DFT results

[r²SCAN] NbMnFeGa in P-43m, No. 215, at the lattice parameters of VMnFeGa (remark: doubtful: the cells may be in different spin or electronic states, so their differences needn't come from the stated change): magnetic moment = 0.75 Bohr magnetons per atom
[GGA-PBEsol] Ti4Mn3Ru in Pmmm, -1.6% biaxial strain in the (001) plane: magnetic moment = 0.18 Bohr magnetons per atom